First-principles data

Task: estimate the DD-PBE0 on HSE06 geometries result for vanadium replacing titanium in rutile titania (No. 136) (charge -1, spin 1, about D2h symmetry, nucleus: Ti with 6 O at 1.93 to 2.00 Å, 3.57 Å from the atom with the most spin, mean of 4 alike) (remark: hardly checked against measurements for such a metal).
Answer: ⁴⁷Ti Fermi contact term a_iso -0.42 MHz and dipolar hyperfine constant T for ⁴⁷Ti (A∥ = a_iso + 2T) -0.17 MHz